Simulation summary

Co2FeAl(110) deposited on LaRh2(110)
functional: r2SCAN+rVV10
work of separation per unit area: 3.59 J m⁻²
closest atomic contact across the interface: 2.42 Å
contact potential across the interface: 1.02 eV

Pnma CaMnO3(001) on P-43m Cu3VS4(110)
functional: r2SCAN+rVV10 with HSE06 band edges
valence band offset (CaMnO3 relative to Cu3VS4): -1.66 eV
conduction band offset (CaMnO3 relative to Cu3VS4): -1.76 eV